Task: estimate the r²SCAN+rVV10 result for a surface N atom (bonded to 4 Al; 2.6 Å below the surface's top heavy atom; one of 6 alike) of AlN(10-10), with one OH on each top Al and one H on each top N (remark: the surface is metastable, as it has a lower form).
Answer: shortest bond length N-Al 1.88 Å and longest bond length N-Al 1.89 Å